Simulation summary

C15H13FO2 in P-1, no. 2; r2SCAN+rVV10; per-atom electron population of the occupied F(2p) states: 5.3; band center ε_2p − E_VBM of occupied F states: -4.91 eV
Zn3Ni2La in P6/mmm, no. 191; r2SCAN; plasma frequency ωp: 5.09 eV; RMS Fermi velocity: 4.86 ×10⁵ m/s; ρ·λ: 10.4 ×10⁻¹⁶ Ω m²; lowest Drude plasma frequency: 3.89 eV; maximum plasma frequency: 6.88 eV; best-axis ρλ: 6.15 ×10⁻¹⁶ Ω m²
PuMnCd2O6 in R-3, no. 148; HSE06; largest absolute integrated magnetization in any Pu atomic sphere: 3.56 μB; largest absolute integrated magnetization in any Mn atomic sphere: 2.75 μB
BiCeTl2Se4 in P2/m, no. 10; r2SCAN+rVV10; hole effective mass along [010]: 26 m_0
V12NiPt3 in Pmmm; r2SCAN; total magnetic moment per atom: 0.0 Bohr magnetons per atom
Ac2SbH3 in C2/m; r2SCAN; cell volume per atom: 21 A^3/atom
In2RhSc in Cmcm, no. 63; r2SCAN; plasma frequency ωp: 4.33 eV; RMS Fermi velocity: 5.40 ×10⁵ m/s; ρ·λ: 15.1 ×10⁻¹⁶ Ω m²; lowest Drude plasma frequency: 4.00 eV; maximum plasma frequency: 4.62 eV; best-axis ρλ: 13.4 ×10⁻¹⁶ Ω m²
Sn2La6Ge in Amm2, no. 38; r2SCAN; tin electric field gradient (Vzz): 3.60 ×10²¹ V/m²; asymmetry parameter η of the Sn EFG tensor: 0.94; germanium electric field gradient (Vzz): 5.99 ×10²¹ V/m²; asymmetry parameter η of the Ge EFG tensor: 0.18; magnitude of e²qQ/h at the Ge site: 28.4 MHz; Ge NQR frequency ν_NQR (highest line): 4.72 MHz
MnCaCsCl5 in C2/c, no. 15; r2SCAN+U+rVV10; average Cs Bader charge: 0.88 e; average Ca Bader charge: 1.61 e; average Mn Bader charge: 1.42 e; average Cl Bader charge: -0.78 e
TiPuBr6 in C2/m, no. 12; r2SCAN+U+rVV10; calculated energy gap: 0.8 eV
RbLiI2Br6 in P1; r2SCAN+rVV10; per-atom electron population of the occupied Rb(4p) states: 6.0; normalized first moment of the occupied Rb 4p projected density of states about EF: -10.45 eV; per-atom electron population of the occupied I(5p) states: 4.5; normalized first moment of the occupied I 5p projected density of states about EF: -3.55 eV; per-atom electron population of the occupied Br(4p) states: 5.4; normalized first moment of the occupied Br 4p projected density of states about EF: -2.58 eV
KBiCd2F8 in Pmmm; r2SCAN + SOC; SOC-induced valence-band spin splitting: 0.00 meV; valence-band spin-splitting coefficient α: 0.00 eV Å; conduction-band spin splitting: 0.00 meV; k-linear conduction-band spin-splitting coefficient: 0.00 eV Å
NpRhYO6 in P-31c, no. 163; r2SCAN+U; total magnetic moment per atom: 0.0 Bohr magnetons per atom
La2AuGa4Al3 in P-4m2; r2SCAN; perceptual lightness L*: 83; CIELAB a*: 0.00; CIELAB b*: 2; chroma C*: 2
ZnPdLa in P6_3/mmc, no. 194; r2SCAN; ΔEf: -0.7 eV per atom
CuZn3O9P2 in C2/m, no. 12; r2SCAN; electron density-of-states effective mass: 16 m_0; effective density of states at the conduction band edge at 300 K: 1.7e+21 per cm³; energy separation to the next conduction band of the same spin: 0.00 eV; mh*: 4.7 m_0; DOS effective mass m*_DOS (holes): 4.7 m_0; effective density of states for holes at T = 300 K: 2.5e+20 per cm³
FrEuBi in P4/nmm; r2SCAN+rVV10; cell volume per atom: 48 A^3/atom
MnMgF4 in P2_1/c, no. 14; r2SCAN+U; largest sphere-integrated spin magnetic moment: 4.23 μB; energy of the most stable non-altermagnetic spin configuration with respect to the most stable altermagnetic one: -0.3 meV per magnetic atom
Cu3Ti2Ta2O12 in C2/m; r2SCAN+U; ΔEf: -2.5 eV per atom
WMnYNaO6 in P2_1, no. 4; r2SCAN+U; per-atom electron population of the occupied O(2p) states: 5.0; band center ε_2p − E_VBM of occupied O states: -3.57 eV
RuCoFe6 in R-3m, no. 166; r2SCAN; per-atom electron population of the occupied Fe(3d) states: 6.7; normalized first moment of the occupied Fe 3d projected density of states about EF: -2.44 eV; per-atom electron population of the occupied Co(3d) states: 7.7; normalized first moment of the occupied Co 3d projected density of states about EF: -2.55 eV; per-atom electron population of the occupied Ru(4d) states: 7.5; normalized first moment of the occupied Ru 4d projected density of states about EF: -2.53 eV
CuRu3Ti4 in Pmmm, no. 47; r2SCAN; volume-specific absorption cross-section σ_abs/V of a small sphere in H₂O (400–700 nm): 8.0 μm²/μm³; volume-specific absorption cross-section σ_abs/V of a small sphere in H₂O (700–1350 nm): 3.9 μm²/μm³
Ru3RhAl4 in P4/mmm; r2SCAN; cell volume per atom: 13 A^3/atom
InYTeSe in R3m, no. 160; r2SCAN+rVV10; effective mass of electrons: 0.70 m_0